Calculated properties

We ran HSE06 on r2SCAN geometries on an O atom (bonded to 1 Ga and 2 Zn; 3.80 Å from the defect) at interstitial H (charge -1; as a hydroxyl; nearest metals In at 2.5 Å, Ga at 2.5 Å, Ga at 2.6 Å, Zn at 2.6 Å and In at 3.1 Å) in low-density amorphous InGaZnO₄ (5.53 g/cm³) (remark: such values missed their lab check; a learned potential made the glass; metals trap two of the electrons, and in HSE06 such forms are almost never as stable as charge +1; includes a lasting rearrangement of the glass) and found that its ¹⁷O quadrupolar coupling constant C_Q is 5.57 MHz.